hydroxylated α-Al2O3(0001), with 15.3 bridging OH per nm², reaction O-H* + AlH3(NMe3) → O-AlH2(NMe3)* + H2 (first ligand exchange), 1.37 nm² cell | rev-vdW-DF2//r2SCAN+rVV10 (remark: not checked against measurements) | reactant Ead (negative for exothermic adsorption) -1.08 eV | net energy change from isolated reactants to isolated products -1.50 eV | E_rxn at the preferred site among those considered (non-interacting reactants to non-interacting products) -1.78 eV | energy change on going from infinitely separated reactants to surface-bound products, before any desorb -1.60 eV | desorption energy of the gaseous byproduct 0.09 eV
gaseous SeCl(SH), name: chloro(sulfanyl)selenium | ωB97M-V//ωB97X-D3(BJ) | contribution of selenium 4p atomic orbitals to the molecular orbital holding the excess electron in the relaxed anion 45 % | contribution of chlorine 3p atomic orbitals to the molecular orbital holding the excess electron in the relaxed anion 34 % | contribution of sulfur 3p atomic orbitals to the molecular orbital holding the excess electron in the relaxed anion 17 %
amorphous multicomponent oxide with In, Ga and Zn cations in a mole ratio of 2:3:1, O atom (bonded to 2 In and 2 Ga; 2.46 Å from the defect) at interstitial H (charge -1; as H on metal; nearest metals Ga at 1.9 Å, Ga at 2.0 Å, In at 2.0 Å, Zn at 2.6 Å and In at 3.3 Å) | HSE06 on r2SCAN geometries (remark: such values missed their lab check; a learned potential made the glass; usually not the lowest form at this charge) | electric quadrupole coupling constant C_Q of the O-17 nucleus -3.43 MHz
monoclinic Ga₂O₃ in C2/m, β-Ga2O3 structure, b < c < a, β = 104°, uniaxial strain perpendicular to (010), in-plane lattice parameters fixed | DFT-r2SCAN | true tensile stress at 1.2% strain 4.12 GPa | true tensile stress at 3% strain 9.76 GPa | true tensile stress at 6% strain 17.8 GPa
TiN(111), with a full layer of NH in the places of the next N, C atom (bonded to H, O and 2 C) of intact adsorbed AlMe2(OiPr), coverage 1.08 per nm² | RPBE ΔSCF on r2SCAN+rVV10 geometries (remark: not checked against measurements; an idealized termination; the hole is probably overscreened in this small cell) | core-level C 1s binding-energy shift (relative to C bonded to H, O and 2 C in gaseous AlMe2(OiPr), after adding the adsorbate-free surface's work function) -2.35 eV
cubic RuTi in Pm3̄m, vacancy-assisted yttrium migration, substitutional on the Ti site, paired with V_Ti | PBEsol on r2SCAN geometries (remark: not checked against measurements) | binding energy of the solute–vacancy pair (positive values mean binding) 0.17 eV
zinc blende GaP in F4̄3m, (S_P–V_Ga) defect complex, charge -1, spin 1/2, about Cs symmetry, nucleus: P with 4 Ga at 2.36 to 2.38 Å, 3.95 Å from the atom with the most spin, mean of 2 alike | DFT-HSE06 (remark: the isotropic part lacks core polarization) | isotropic component of the phosphorus-31 hyperfine tensor 16.1 MHz | axial hyperfine parameter b of phosphorus-31 (with A∥ = a + 2b) 9.09 MHz
cubic Ru in Fm3̄m, isotropic in-plane tensile strain, (100) orientation, out-of-plane lattice spacing optimized | DFT-r2SCAN (remark: run without spin, though a magnetic state lies lower at the highest stress; past the first instability in r2SCAN) | stored elastic energy when biaxially strained by 6% 136.3 meV atom⁻¹ | stored elastic energy when biaxially strained by 8% 232.6 meV atom⁻¹ | stored elastic energy when biaxially strained by 10% 344.0 meV atom⁻¹ | stored elastic energy when biaxially strained by 11.3% 419.2 meV atom⁻¹ | stored elastic energy when biaxially strained by 12% 461.8 meV atom⁻¹ | stored elastic energy when biaxially strained by 12.5% 490.9 meV atom⁻¹
Al substituting for Mo at the coincidence interface of tetragonal MoSi2(110) with N-terminated WC-type TaN(0001), one solute atom per 0.71 nm², matched at 4:9 surface cells, rotated by 0.1°, TaN strained by 2.8% and 2.5% | RPBE (remark: not checked against measurements; an idealized interface, with no sites tried inside the TaN; a lower, rearranged form isn't counted) | E_seg at the most stable segregation site, relative to a substitutional site in bulk MoSi₂ (negative if bound) -3.70 eV
first intermediate in the aqueous cleavage of the Mo-N bond of MoO2(OH)-NHMoO2OH (a cluster model of the oxidised surface of a nitride of Mo) by HO2⁻ (keeping its O-O bond), 3 further explicit waters, etchant at 1 mol/L, a path on which the metal first binds the new group; at this point: with the bond whole and a new group other than water on the metal | ωB97M-V/SMD//B3LYP-D4 | Mo–N(leaving group) Wiberg bond index 0.43 | IAO net charge q(Mo) of the central atom 1.80 e | charge of the departing N atom in the intrinsic atomic orbital basis -0.96 e
RhO(acac)* on Rh(100), acac: acetylacetonate | optB88-vdW//rev-vdW-DF2 (remark: the same calculation in rev-vdW-DF2 missed its lab check) | formation energy relative to Rh(s), CH₄(g), H₂O(g) and H₂(g) 4.35 eV
3C-SiC, Mg_C, RTA, T = 300 K, q = +1, S = 1/2, Mg displaced into an interstitial-vacancy-like configuration, defect density 1e20 cm⁻³, without electron-phonon scattering | HSE06 (partly with r2SCAN force constants) + T-matrix and Boltzmann transport (remark: the same calculation in r2SCAN missed its lab check on dopants that give free carriers; the defect's scattering is probably a little low; leaves out scattering by the defect's spin or reorientation; may not be converged in the phonon mesh; rough, as its electronic state depends on the k-points) | phonon frequency at 50% cumulative lattice thermal conductivity 1.9 THz | mean free path below which phonons carry 50% of the heat 3000 nm
orthorhombic Ni₂Si in Pnma, argon interstitial migration, Ar replacing Si at rest, the Si atom expelled, D along [001] (slowest direction) | r2SCAN+rVV10 + harmonic transition-state theory on rescaled r2SCAN geometries and vibrations (remark: not checked against measurements; the whole cell distorts with the interstitial, so it may depend much on the cell's size; the small cell strains the interstitial, raising its energy; the small cell strains the saddle, raising its energy; one hop wasn't confirmed by a DFT saddle, so a barrier may be higher; a lower path may have been missed; most of the impurity would be trapped at vacancies, so a measured diffusivity would be lower; reaching this path from the most stable site may cost more) | log₁₀ D (D in m²/s) at 100 °C -21.1 | log₁₀ D (D in m²/s) at 400 °C -14.9 | log₁₀ D (D in m²/s) at 800 °C -12.0 | diffusion Ea (local Arrhenius slope, 400 °C) 1.03 eV | common logarithm of the diffusion frequency factor D₀ in m²/s at 400 °C -7.2
c-Si, (Ge_Si–Fᵢ) defect complex, spin state with total moment 1 μB for defect charge 0 and 0 μB for defect charge -1, metastable form of the defect at charge 0 | HSE06 + one-dimensional multiphonon theory (remark: one charge is never the lowest (negative U); the pair isn't bound at some charges; other routes probably dominate; such values missed their lab check badly, and real capture can be far faster) | direct NMP electron capture cross section, 300 K, charge state 0 2.1e-24 cm² | direct NMP electron capture cross section, 450 K, charge state 0 4.7e-23 cm² | direct multiphonon rate coefficient for electron capture at room temperature into the defect with initial charge q = 0 4.3e-17 cm³/s | activation energy of the electron capture cross-section near 300 K, charge state 0 0.19 eV
bare Pt(111), ordered monolayer of the amine C10H6F17N (R-NH2 → RNH2*, R = 1H,1H,2H,2H-perfluorodecyl), 3 molecules per nm², 1 per cell | rev-vdW-DF2 (remark: this kind of calculation missed its lab check; such changes were mostly too negative) | ΔΦ -1.34 eV
WF6 adsorbed on β-Si3N4(0001) with 6.0 Si-H and 6.0 NH per nm², coverage 0.67 per nm², intact | HSE06-D3//r2SCAN+rVV10 (remark: not checked against measurements; the gap nearly closes, so it's sensitive to the cell and method) | Ead (negative values indicate attraction to the surface) -0.39 eV